Computed values

Crystal; Symmetry; Functional; Result
YSc2Te3; P63/mmc; r2SCAN; "largest atomic moment 0.18 μB; magnetisation 0.04 T; size of the spin polarisation at Fermi level 11 %; lead of parallel spins over the best other order 11.1 meV per magnetic atom"
Pr2O2Te; No. 139; r2SCAN; "density 6.71 g/cm³; energy above competing phases -186 meV/atom"
TiZr3O8; No. 121; r²SCAN, of the electrons alone, at long wavelengths; "refractive index 2.293; birefringence 0.142"
KBr2(ClO2); C2; r2SCAN; volume 28.5 Å³ per atom